| crystal | case | theory | remark | result |
|---|---|---|---|---|
| Ni_Al at the Σ3 (111)[1-10] STGB in CsCl-type NiAl | antisite coverage of 1 atom per 0.57 nm² | RPBE | not checked against measurements | min E_seg vs. substitutional solute in bulk NiAl (E_seg < 0: segregation favored) -0.04 eV |
| P substituting for Al at the coincidence interface of NiAl(110) with bcc Ta(110) | substituting on the most open Al site, one solute atom per 0.70 nm², matched at 2:3 surface cells, rotated by 0°, Ta strained by 0.1% and 0.1% | DFT-r2SCAN | not checked against measurements; an idealized interface, with no sites tried inside the Ta | E_seg relative to a substitutional site in bulk NiAl (negative if bound) -0.73 eV |